## amorphous HfO2 with 6.7 OH per nm², tetrakis(ethylmethylamido)hafnium adsorbed on a full inhibitor layer of acetic acid (bound by AcOH + OH* → C2H3O2* + H2O; 6.7 per nm²), 1.19 nm² cell
r2SCAN+rVV10 results
remark: not checked against measurements; one patch of a glass that a learned potential made
adsorption energy for molecular (undissociated) adsorption, negative if favourable: -0.99 eV

## Mo(110) surface covered by half a monolayer of oxygen on triply coordinated sites in a (2×1) pattern, reaction Hf(NMe2)4 → C8H23HfN4* + H* (by C-H scission, on the surface's metal atoms; Hf(NMe2)4 = tetrakis(dimethylamido)hafnium) at a full inhibitor layer of butanethiol (bound by BuSH → C4H9S* + ½ H2; 5.0 per nm²), less one molecule per cell,, 1.82 nm² supercell, gas pressure 10 Pa
transition-state theory on rev-vdW-DF2//r2SCAN+rVV10 results
remark: not checked against measurements; an unconfirmed saddle; the inhibitors move aside, over an unknown barrier; the reference layer relaxed to a lower form; with estimated vibrations
Arrhenius activation energy referenced to the adsorbed state at 250 °C: 1.68 eV
log10 of the forward rate constant from the adsorbed state (s⁻¹) at 250 °C: -8.4
log10 of the reaction probability per impingement at T = 250 °C: -22.7

## clean Cu(111), reaction [C4H9S]* + Ru(EtCp)(NC4H4) → EtCp* + [C4H9S]Ru(NC4H4) (Ru(EtCp)(NC4H4) = (ethylcyclopentadienyl)(pyrrolyl)ruthenium) at a full inhibitor layer of butanethiol (bound by BuSH → C4H9S* + ½ H2; 6.1 per nm²), less one molecule per cell,, 1.48 nm² supercell, gas pressure 10 Pa
transition-state theory on r2SCAN+rVV10 results
remark: not checked against measurements; an inhibitor lifts off the surface, over an unknown barrier; an unconfirmed saddle; includes a rearrangement of the surface; the top may be a constrained point on the way into the layer; with estimated vibrations
Arrhenius activation energy referenced to the adsorbed state at 250 °C: 2.46 eV
log₁₀ of the Arrhenius prefactor for the surface reaction starting from the adsorbed state, in s⁻¹, at 250 °C: 13.6
log10 of the forward rate constant from the adsorbed state (s⁻¹) at 250 °C: -10.1
log10 of the reaction probability per impingement at T = 250 °C: -25.3

## bare (100) face of TiN, Mo(CO)6 adsorbed on a full inhibitor layer of pyrrole (bound by pyrrole → C4H4N* + ½ H2; 3.9 per nm²), A = 1.78 nm² per cell
transition-state theory on r2SCAN+rVV10 results
remark: not checked against measurements; the inhibitors move aside, over an unknown barrier; with estimated vibrations
Arrhenius activation energy for molecular desorption (250 °C): 0.67 eV
log10(A_des / s⁻¹) for molecular desorption at 250 °C: 18.9
log10 of the first-order rate constant for molecular desorption in s⁻¹ at 150 °C: 10.9
log10 of the first-order rate constant for molecular desorption in s⁻¹ at 250 °C: 12.4

## uncovered cubic TaN(100) in a distorted form, HfCl4 adsorbed on a full inhibitor layer of aniline (bound by aniline → C6H6N* + ½ H2; 3.9 per nm²), A = 1.54 nm² per cell
rev-vdW-DF2//r2SCAN+rVV10 results
remark: not checked against measurements; its electronic state is in doubt; the ideal slab's distortion is peculiar to this cell
adsorption energy for molecular (undissociated) adsorption, negative if favourable: -0.36 eV

## β-phase Si3N4 (0001) facet with areal densities [Si-H] = 6.0 nm⁻² and [NH] = 6.0 nm⁻², reaction N-H* + HfCp(NMe2)3 → N-Hf(C5H5)(NMe2)2* + HNMe2 (HfCp(NMe2)3 = (cyclopentadienyl)tris(dimethylamido)hafnium), 1.50 nm² supercell, gas pressure 10 Pa
transition-state theory on ωB97M-V//r2SCAN+rVV10 results
remark: r2SCAN+rVV10 missed its lab check on sticking probabilities
log₁₀ of the net reaction rate per surface site (s⁻¹) at 150 °C, side reactions ignored: -14.6
log₁₀ of the net reaction rate per surface site (s⁻¹) at 250 °C, side reactions ignored: -12.9
log₁₀ of the net reaction rate per surface site (s⁻¹) at 350 °C, side reactions ignored: -11.7
log₁₀ of the net reaction rate per surface site (s⁻¹) at 450 °C, side reactions ignored: -10.8

## amorphous RuO2 film on Ru(0001) bearing 3.8 OH/nm² (model of the native oxide on Ru), reaction O-H* + HfCpCl3 → O-Hf(C5H5)Cl2* + HCl (HfCpCl3 = trichloro(cyclopentadienyl)hafnium), A = 1.57 nm² per cell
rev-vdW-DF2//r2SCAN+rVV10 results
remark: not checked against measurements; its electronic state is in doubt; one patch of a glass that a learned potential made; other bonds change too
ΔE_rxn (separated reactants → separated products): -0.11 eV

## bare TiSi2(001) in the C54 phase, H2 adsorbed on a full inhibitor layer of 3-hexyne (bound by hexyne → C6H9* + H*; 2.6 per nm²), A = 1.57 nm² per cell
r2SCAN+rVV10 results
remark: the slab has a lower form
change in the cell's dipole moment on adsorption (positive if its positive end points outward): -0.03 e Å
Φ(with adsorbate) − Φ(without adsorbate): 0.04 eV
ZPE correction to E_ads: 0.14 eV
adsorption entropy ΔS_ads at 250 °C and 1 bar, harmonic approximation: -120 J/(mol K)